polar Pca2₁ phase of HfO₂ with 6.25 cat.% In and compensating vacancies on 1.56% of O sites, film orientation (001), biaxial strain -2%, one Hf₃₀In₂O₆₃ SQS, switching path: uniform, via Pbcm, oxygen through the cation planes
functional: HSE06 on r2SCAN+rVV10 geometries
remark: not checked against measurements
switching barrier: 178.3 meV per formula unit